Si, Mn_i center; HSE06 hybrid DFT (remark: a lower state may be missing; this method missed its lab check on levels); emission width at 300 K (electron capture at charge +2) 0.17 eV
COH* on Ni(111); r2SCAN+rVV10//rev-vdW-DF2 (remark: the same calculation in rev-vdW-DF2 missed its lab check); formation energy (against CH4(g), H2O(g) and H2(g)) 1.52 eV
SiO2, Si PKA, α-quartz structure, bonded to 4 O, 180-atom cell at 0 K, kicked along [0.5 0.5 -1 -0.51], 36° from pointing at a bonded neighbour, on a line that passes 0.7 Å from the O atom 3.4 Å ahead, one trajectory after a recoil of 39.1 eV; r2SCAN molecular dynamics; distance of the struck atom from its site (at 3.43 fs) 0.54 Å; distance of the struck atom from its site (at 4.85 fs) 0.73 Å; distance of the struck atom from its site (at 7.2 fs) 1.00 Å; distance of the struck atom from its site (at 10.96 fs) 1.38 Å; distance of the struck atom from its site (at 16.38 fs) 1.86 Å; distance of the struck atom from its site (at 24.28 fs) 2.33 Å
gaseous SnMe2(tBu)⁺, cation of: (tert-butyl)dimethyltin; ωB97M-V//ωB97X-D3(BJ); ground-state spin multiplicity 1
theta-TaN in P-6m2, C migration by the interstitial mechanism, path: the lowest for long-range travel; GGA-PBEsol (remark: a rival form or path lies close; a doubtful electronic state; not checked against measurements); lowest principal value of the saddle's elastic dipole less the ground state's orientation average (positive if it expands the crystal) -20.9 eV; middle principal value of the saddle's elastic dipole less the ground state's orientation average (positive if it expands the crystal) 0.5 eV; highest principal value of the saddle's elastic dipole less the ground state's orientation average (positive if it expands the crystal) 9.4 eV
uncovered (110) face of molybdenum, C atom (in CH3; bonded to 3 H, and to 3 Mo of the surface) of reacted AlHMe2 (split into CH3Al (on Mo), H (on Mo) and CH3 (on Mo)), coverage 0.89 per nm²; r2SCAN on r2SCAN+rVV10 geometries (remark: other products may be lower); Bader charge of C (ground state) -0.59 e; Bader charge of C (with the core hole, counting its charge) -1.30 e; adsorbate's gain of Bader electrons with the core hole (which overstates the charge transfer) 0.60
amorphous InGaZnO4 of low density (5.24 g/cm³), O atom (neighbours Zn at 1.87 Å (which has 3 O), Zn at 1.98 Å (4 O), Zn at 2.08 Å (4 O), In at 2.20 Å (3 O); 2.55 Å from the defect) at an O vacancy (charge 0; the missing O was bonded to 3 In and 1 Zn; nearest metals In at 1.5 Å, In at 2.0 Å, Zn at 2.8 Å, In at 2.8 Å and In at 3.3 Å); r2SCAN with a full core hole (remark: such values missed their lab check; a learned potential made the glass); shift of the onset of the O K-edge absorption (relative to the same atom without the defect) 0.14 eV; shift of the centroid of the O K-edge absorption (relative to the same atom without the defect) -0.04 eV
sinoite (Si2N2O), Mn_i center, in the lowest form on its migration path; GGA-PBEsol (remark: the supercell may bias an open shell's anisotropy; not checked against measurements); lowest principal value of the elastic dipole (positive if it expands the crystal) (charge +2, Fermi level at the valence band top) -11.5 eV; middle principal value of the elastic dipole (positive if it expands the crystal) (charge +2, Fermi level at the valence band top) -9.8 eV; highest principal value of the elastic dipole (positive if it expands the crystal) (charge +2, Fermi level at the valence band top) -8.0 eV
free-standing (010) slab of antipolar orthorhombic (Pbca) HfO2 with 6 cation layers, indexed on a 10.0 × 5.2 × 5.0 Å cell, bare; PBEsol on r2SCAN+rVV10 geometries (remark: not checked against measurements); surface energy (mean of both faces) 1.81 J/m2; energy relative to the bulk monoclinic (P21/c) phase 516.4 meV per cation; energy of the crystal that it was cut from relative to the bulk monoclinic (P21/c) phase 42.3 meV per cation; magnitude of the difference between its faces' vacuum levels 0.00 eV
sapphire (Al2O3), H_i center, net spin 1 μB at charge 0 and 0 μB at charge -1; DD-r2SCAN (remark: one charge is never the lowest (negative U); such values missed their lab check); vertical emission energy if radiative (electron capture at charge 0) 1.48 eV; vertical photoionization energy (electron release from charge -1) 6.81 eV; vertical emission energy if radiative (hole capture at charge -1) 3.34 eV; vertical photoionization energy (hole release from charge 0) 8.67 eV
beryllium-doped wurtzite ZnO (25% of cation sites), (0001) film at 0% biaxial strain, one quasi-random Zn36Be12O48 cell; r2SCAN meta-GGA (remark: not checked against measurements); static permittivity perpendicular to c (at fixed strain) 8.67; static permittivity along c (at fixed strain) 10.00
borosilicate glass with an atomic ratio B:Si = 4:15 (modeled as Si30B8O72), one Ar atom, at one cell's lowest site, centred 3.3 Å from the nearest atom of the undisturbed glass, closest contact Ar to B 3.33 Å; PBE0-D3(BJ) on r2SCAN+rVV10 geometries (remark: not checked against measurements; the glass is a bond-switching model); solution energy (from the free gas, negative if bound) -0.24 eV
monoclinic ZrO2, Zr_i center, charge -1, spin 1/2, about C1 symmetry, nucleus: Zr with 7 O at 2.04 to 2.34 Å, 4.19 Å from the atom with the most spin; PBEsol on HSE06 geometries; net spin on the atom (in its Voronoi cell) -0.020 electrons
O vacancy holding two H in amorphous In-Ga-Zn oxide (In:Ga:Zn = 1:3:6); HSE06 hybrid DFT (remark: a learned potential made the glass; not checked against measurements); standard deviation over sites of the lowest single-hop barrier (charge 0, from two H on metals to one H on metal and a hydroxyl) 0.41 eV; standard deviation over sites of the lowest single-hop barrier (charge 0, H moves among the metals) 0.30 eV
otherwise hydrogen-terminated silicon (001)-(2×1) with one phosphorus atom just below the adsorption site, reaction SiH2Cl2(g) → SiH2Cl* + Cl* (dissociative adsorption) at the two atoms of one dimer (bare Si and bare Si), 2.36 nm² cell; r2SCAN+rVV10; length of the new Si-Si bond in the product 2.34 Å; length of the new Cl-Si bond in the product 2.09 Å
an extra O atom in amorphous TiSi, in one cell, at the highest saddle of the easiest endless path, with nearby atoms Si 1.69, Ti 2.00, Ti 2.06 Å away, without zero-point energy; PBEsol on rescaled r2SCAN geometries (remark: not checked against measurements; a site's energy may be too low, if the glass itself settled; for H in metallic glasses such barriers are mostly above the measured ones; a learned potential made the glass); activation energy of diffusion 1.96 eV
gaseous HfCl4(PMe3)⁻, doublet, anion of: tetrachloro(trimethylphosphine)hafnium; ωB97X-D3(BJ); shortest Hf-Cl distance (center to ligand) 2.439 Å; longest Hf-Cl distance (center to ligand) 2.479 Å; Hf-P distance 2.661 Å; smallest Cl-Hf-Cl angle 93 degrees; largest Cl-Hf-Cl angle 152 degrees; smallest Cl-Hf-P angle 79 degrees
uncovered (0001) face of ruthenium, surface Ru atom (bonded to H and 9 Ru; level with the adsorbate-free surface's top heavy atom; one of 4 alike) beside the adsorbed product of the step Ru(dmbd)(CO)3 → C9H9O3Ru* + H* (Ru(dmbd)(CO)3 dissociates at a C-H bond of one of the diene's methyls; dmbd = 2,3-dimethylbutadiene), coverage 0.99 per nm²; PBEsol ΔSCF on r2SCAN+rVV10 geometries (remark: its lab check passed, but had no case like this; the product may have lower forms); core-level Ru 3d5/2 binding energy (from the Fermi level, calibrated to one measured line) 279.66 eV; core-level Ru 3d5/2 binding-energy shift (relative to the substrate's own line) -0.33 eV
a vacancy of O in free-standing monolayer SnO; rev-vdW-DF2 (remark: an unsure charge correction; such values missed their lab check); transition level above valence band (+2/+1) 0.84 eV; transition level below conduction band (+2/+1) 2.20 eV; transition level relative to the vacuum level (+2/+1) -4.74 eV
gaseous Ta(O)Me2, name: dimethyloxotantalum; PBE0-D3(BJ)//ωB97X-D3(BJ) (remark: not checked against measurements); vertical ionization energy 7.77 eV; adiabatic ionization energy 7.26 eV; vertical electron affinity 0.79 eV; adiabatic electron affinity 0.92 eV; anion vertical detachment energy 1.08 eV
AlN in P63mc, ordered alloy with Si on 1 of 8 N sites, wurtzite structure, neutral Al8N7Si cell of symmetry P3m1, in tension along [0001], other stresses relaxed; r2SCAN meta-GGA (remark: run without spin, though a magnetic state lies lower at the highest stress); transverse strain (along [2-1-10], at 1% tensile strain) -0.2 %; transverse strain (along [2-1-10], at 2.5% tensile strain) -0.5 %; transverse strain (along [2-1-10], at 5% tensile strain) -0.9 %; transverse strain (along [2-1-10], at 7.5% tensile strain) -1.3 %; transverse strain (along [2-1-10], at 8.8% tensile strain) -1.4 %; transverse strain (along [2-1-10], at 10% tensile strain) -1.5 %
amorphous In2O3, In atom (with a share of the trapped electrons; neighbours O at 2.07, 2.08 and 2.16 Å; nearest metal In at 3.05 Å; 1.76 Å from the defect) at an O vacancy (charge 0; the missing O was bonded to 4 In; nearest metals In at 1.8 Å, In at 2.2 Å, In at 2.9 Å, In at 3.0 Å and In at 3.1 Å); r2SCAN meta-GGA (remark: not checked against measurements; a learned potential made the glass; it may ionize in a larger cell; includes a lasting rearrangement of the glass; with the core hole its sign may differ); initial-state In 1s binding-energy shift (relative to its element's mean in the defect-free film) 0.18 eV; initial-state In 1s binding-energy shift (relative to the same atom without the defect) 0.05 eV
amorphous Ga2O3, Ga atom (bonded to 4 O; to 5 O without the defect; 2.85 Å from the defect) at interstitial H (charge -1; as H on metal; nearest metals Ga at 1.6 Å, Ga at 1.9 Å, Ga at 2.8 Å, Ga at 2.9 Å and Ga at 2.9 Å); r2SCAN meta-GGA (remark: such values missed their lab check; a learned potential made the glass; usually not the lowest form at this charge); quadrupole coupling C_Q of ⁷¹Ga -20.5 MHz; field-gradient asymmetry η 0.53
Ge diffusion along the Σ5(210)[001] STGB in fcc Cu; GGA-PBEsol (remark: the same calculation in r2SCAN missed its lab check); segregation energy from its most stable site in bulk Cu (negative if bound) -0.41 eV